First-principles data

Q: What does r2SCAN meta-GGA give for orthorhombic Y3Cu2 (Cmmm)?
A: The plasma frequency is 2.98 eV, the rms Fermi velocity ⟨v_F²⟩^(1/2) is 3.21 ×10⁵ m/s, the ρλ is 19.8 ×10⁻¹⁶ Ω m², the ω_p,min is 2.49 eV, the highest plasma frequency ω_p in any direction is 3.25 eV and the ρλ product along the best axis is 17.0 ×10⁻¹⁶ Ω m².

Task: estimate the r2SCAN meta-GGA result for orthorhombic Y2Ru3Ga5 (Ibam).
Answer: plasma frequency 2.19 eV, rms Fermi velocity ⟨v_F²⟩^(1/2) 2.37 ×10⁵ m/s, ρλ 26.1 ×10⁻¹⁶ Ω m², ω_p,min 1.83 eV, highest plasma frequency ω_p in any direction 2.36 eV and ρλ product along the best axis 22.0 ×10⁻¹⁶ Ω m²

Q: What does r2SCAN meta-GGA give for tetragonal Ni9CuGa2 (P4/mmm)?
A: The plasma frequency is 4.13 eV, the rms Fermi velocity ⟨v_F²⟩^(1/2) is 3.32 ×10⁵ m/s, the ρλ is 11.9 ×10⁻¹⁶ Ω m², the ω_p,min is 3.77 eV, the highest plasma frequency ω_p in any direction is 4.30 eV and the ρλ product along the best axis is 10.7 ×10⁻¹⁶ Ω m².

Q: What does r2SCAN meta-GGA give for SrMgPd (Pnma)?
A: The plasma frequency is 3.91 eV, the rms Fermi velocity ⟨v_F²⟩^(1/2) is 6.13 ×10⁵ m/s, the ρλ is 20.8 ×10⁻¹⁶ Ω m², the ω_p,min is 3.48 eV, the highest plasma frequency ω_p in any direction is 4.24 eV and the ρλ product along the best axis is 17.5 ×10⁻¹⁶ Ω m².

Task: estimate the r2SCAN meta-GGA result for tetragonal TiRh5As (P4/mmm).
Answer: plasma frequency 4.71 eV, rms Fermi velocity ⟨v_F²⟩^(1/2) 4.74 ×10⁵ m/s, ρλ 11.3 ×10⁻¹⁶ Ω m², ω_p,min 4.43 eV, highest plasma frequency ω_p in any direction 5.23 eV and ρλ product along the best axis 8.97 ×10⁻¹⁶ Ω m²

Q: What does r2SCAN meta-GGA give for orthorhombic YSc2Ni (Immm)?
A: The plasma frequency is 3.90 eV, the rms Fermi velocity ⟨v_F²⟩^(1/2) is 3.40 ×10⁵ m/s, the ρλ is 11.7 ×10⁻¹⁶ Ω m², the ω_p,min is 3.44 eV, the highest plasma frequency ω_p in any direction is 4.40 eV and the ρλ product along the best axis is 10.5 ×10⁻¹⁶ Ω m².

Task: estimate the r2SCAN meta-GGA result for tetragonal SrPd3Si (P4/nmm).
Answer: plasma frequency 3.53 eV, rms Fermi velocity ⟨v_F²⟩^(1/2) 5.33 ×10⁵ m/s, ρλ 22.5 ×10⁻¹⁶ Ω m², ω_p,min 3.22 eV, highest plasma frequency ω_p in any direction 4.08 eV and ρλ product along the best axis 17.5 ×10⁻¹⁶ Ω m²

Task: estimate the r2SCAN meta-GGA result for trigonal ordered Ba0.5Ca0.5PtAs (P-3m1).
Answer: plasma frequency 4.79 eV, rms Fermi velocity ⟨v_F²⟩^(1/2) 5.74 ×10⁵ m/s, ρλ 14.9 ×10⁻¹⁶ Ω m², ω_p,min 1.81 eV, highest plasma frequency ω_p in any direction 5.72 eV and ρλ product along the best axis 11.2 ×10⁻¹⁶ Ω m²

Task: estimate the r2SCAN meta-GGA result for monoclinic Ca4Pd2Au5 (P2/m).
Answer: plasma frequency 4.68 eV, rms Fermi velocity ⟨v_F²⟩^(1/2) 7.89 ×10⁵ m/s, ρλ 18.5 ×10⁻¹⁶ Ω m², ω_p,min 4.19 eV, highest plasma frequency ω_p in any direction 5.15 eV and ρλ product along the best axis 14.6 ×10⁻¹⁶ Ω m²

Task: estimate the r2SCAN meta-GGA result for tetragonal La2VAgN (P4/mmm).
Answer: plasma frequency 3.70 eV, rms Fermi velocity ⟨v_F²⟩^(1/2) 4.98 ×10⁵ m/s, ρλ 18.5 ×10⁻¹⁶ Ω m², ω_p,min 3.67 eV, highest plasma frequency ω_p in any direction 3.77 eV and ρλ product along the best axis 18.3 ×10⁻¹⁶ Ω m²

Task: estimate the r2SCAN+rVV10 result for orthorhombic Y2PtSb (Amm2).
Answer: plasma frequency 3.25 eV, rms Fermi velocity ⟨v_F²⟩^(1/2) 5.14 ×10⁵ m/s, ρλ 25.3 ×10⁻¹⁶ Ω m², ω_p,min 2.31 eV, highest plasma frequency ω_p in any direction 4.31 eV and ρλ product along the best axis 15.6 ×10⁻¹⁶ Ω m²

Task: estimate the r2SCAN meta-GGA result for cubic PdAs2 (Pa-3).
Answer: plasma frequency 2.00 eV, rms Fermi velocity ⟨v_F²⟩^(1/2) 4.36 ×10⁵ m/s and ρλ 59.3 ×10⁻¹⁶ Ω m²